Computed values

CeP2S6 (P42/m)
functional: r²SCAN+rVV10
energy of formation: -0.90 eV per atom

Sc6BiAs2Se3 (C2/m, monoclinic)
functional: r2SCAN meta-GGA
plasma frequency: 3.27 eV
rms Fermi velocity: 4.53 ×10⁵ m/s
resistivity times mean free path: 22.0 ×10⁻¹⁶ Ω m²
lowest plasma frequency: 2.45 eV
highest plasma frequency: 3.75 eV
resistivity times mean free path along best axis: 16.8 ×10⁻¹⁶ Ω m²

Ni3Ga (I4/mmm, tetragonal)
functional: r2SCAN meta-GGA
states at the Fermi level per eV per atom of its element (Ni 3d): 1.65
states at the Fermi level per eV per atom of its element (Ga 4s): 0.041
states at the Fermi level per eV per atom of its element (Ga 4p): 0.22

Ca4Au3Si (Pmm2, orthorhombic)
functional: r2SCAN meta-GGA
reflectance (450 nm): 35 %
reflectance (550 nm): 49 %
reflectance (633 nm): 53 %
reflectance (650 nm): 53 %

Ca8PtN4 (F-43m)
functional: r2SCAN meta-GGA
bulk modulus: 53 GPa

C13H13N3O2 (P21, monoclinic)
functional: r²SCAN with spin–orbit coupling
valence spin splitting: 0.00 meV
conduction spin splitting: 0.00 meV

Ba3IrO6 (C2/m, monoclinic)
functional: r2SCAN meta-GGA
electron density of states mass: 2.1 m_e
effective density of conduction states at 300 K: 7.7e+19 per cm³
distance to the next conduction band of its spin: 0.25 eV
hole mass: 4.2 m_e
hole density of states mass: 6.0 m_e
effective density of valence states at 300 K: 3.6e+20 per cm³

La2As (I4/mmm)
functional: r²SCAN+rVV10
log moment slope with log volume: 1.55
hydrostatic bulk modulus: 62.9 GPa

K4CeAc3O8 (R-3m, rhombohedral)
functional: r²SCAN+U
volume: 19.6 Å³ per atom

Sr2IrGa3 (P63/mmc, hexagonal)
functional: r2SCAN meta-GGA
absorption of a small sphere in water (400 to 700 nm): 17 μm²/μm³
absorption of a small sphere in water (700 to 1350 nm): 6.5 μm²/μm³

TlNiAtO6 (P312, trigonal)
functional: r²SCAN+U
computed band gap with spin-orbit coupling: 0.00 eV

ordered Hf2.5Ti0.5In2 (P4/mmm, tetragonal)
functional: r2SCAN meta-GGA
states at the Fermi level per eV per atom of its element (Hf 5d): 0.99
states at the Fermi level per eV per atom of its element (Ti 3d): 0.97
states at the Fermi level per eV per atom of its element (In 5s): 0.031
states at the Fermi level per eV per atom of its element (In 5p): 0.22